Calculated properties

Q: What does DFT (r2SCAN) give for ZnCa2As2 (No. 36)?
A: The volumetric mass density is 4.14 g/cm^3, the formation energy ΔEcp relative to the most competing phases is -69 meV/atom and the cohesive energy of the solid is 3.44 eV atom⁻¹.

Task: estimate the hybrid DFT (HSE06) result for Ga7CuLa8O24 (No. 2).
Answer: volumetric mass density 7.21 g/cm^3 and formation energy ΔEcp relative to the most competing phases 30 meV/atom